{"compound": "Ba2SeH2", "space_group": "I4/mmm", "system": "-1% biaxial strain in the (100) plane", "method": "PET-OMat-S+D3(BJ) (machine-learned potential)", "E_strained − E_unstrained [meV/atom]": 1.200, "average in-plane stress (σxx + σyy)/2 (tensile > 0) [GPa]": -0.823}